Calculated properties

[r²SCAN+rVV10] YZrSb in #139, element: F: calculated band gap after filling with fluorine = 0.00 eV